First-principles data

| crystal | symmetry | case | method | remark | result | experiment |
|---|---|---|---|---|---|---|
| Fe2Pt5Ni3 | C2/m | - | DFT (PBEsol) | - | heat of formation -0.12 eV atom⁻¹ | - |
| CdCu3MgSn | P6_3mc | on the lattice of MgCdCu3Ga | DFT (r2SCAN) | - | avg. NN distance rNN 2.554 angstrom; average of the 6 shortest interatomic distances from the Sn site 2.505 angstrom | - |
| Ni3AlZn2Ga | C2/m | -1.6% biaxial strain in the (010) plane | vdW-DF-cx | - | density of states within about 0.2 eV of the Fermi energy 0.486 states/eV per atom | - |
| arsenic monosulfide | Fm-3m | - | rev-vdW-DF2 | - | density 4.628 g/cm³; avg. NN distance rNN 2.677 angstrom; unit-cell edge length a 5.355 angstrom; shortest As nearest-neighbor distance 2.677 angstrom | AsS (realgar, P21/c): density 3.59 g/cm³ (X-ray cell) |
| IrCoPbO6 | P-31m | - | DFT (r2SCAN) | - | heat of formation -0.96 eV atom⁻¹ | - |
| Pb5Se7Sn2 | Immm | Immm order with 29% unlike pairs | hybrid DFT (HSE06) | doubtful: it includes the strain energy of another functional's geometry | energy difference ΔE with respect to the Immm arrangement having 43% dissimilar-atom pairs -0.278 meV atom⁻¹ | - |
| Ir8AgAu | P2/m | - | hybrid DFT (HSE06) | without LO-TO splitting | highest optical phonon frequency at Γ 234 cm^-1 | - |
| Al4As3InP2 | I-4m2 | - | hybrid DFT (HSE06) | - | cell volume per atom 22.9 Å³ per atom | - |
| BiLi9Sb2 | Immm | +1.5% biaxial strain in the (001) plane, other dimensions held | hybrid DFT (HSE06) | doubtful: the step to a band edge, which was taken from another method's bands, may not hold here | calculated direct band gap 1.150 eV | - |
| Ta4Ir | I4/m | - | DFT (r2SCAN) | - | density of states within about 0.2 eV of the Fermi energy 0.541 states/eV per atom | - |
| KO6OsW | P312 | - | LDA+U | - | magnetic moment 0.26 Bohr magnetons per atom | - |
| Fe2NiB | I-4 | +1.5% uniaxial strain along [100] | PET-OMat-S (machine-learned potential) | - | strain energy per atom 0.707 meV atom⁻¹; uniaxial stress (tension positive) 1.555 GPa | - |